At the r2SCAN level, BaAgHSe (P4/nmm, No. 129) shows a bulk modulus of 43 GPa.
According to r2SCAN+rVV10, germanium(II) sulfide (R3̄m, No. 166) has a shear modulus of 23 GPa and a Young's modulus of 57 GPa.
At the r2SCAN+rVV10 level, CoSn₆IrF₆ (R3̄, No. 148) shows a density of 7.14 g/cm³, an energy above competing phases of 10 meV/atom and a cohesive energy of 4.36 eV/atom.
At the r2SCAN level, ordered Zr₀.₅Ti₀.₅O₂ (C2, No. 5) shows an energy of formation of -3.5 eV per atom. Experimentally, ZrTiO4 (Pbcn) has a formation enthalpy of -2024.1 kJ/mol (298 K).
According to r2SCAN+U, V2O3F (P4/m) has a bulk modulus of 99 GPa.
At the r2SCAN level, LiSc3Se4 (I4/mmm) shows an energy of formation of -1.8 eV per atom.
According to r2SCAN, Ag₂BeGeTe₄ (I4̄2m, No. 121) has an energy of formation of -0.1 eV per atom.
At the HSE06 level, LiTaIrAl (F4̄3m, No. 216) shows a net moment of 0.0 μB per atom.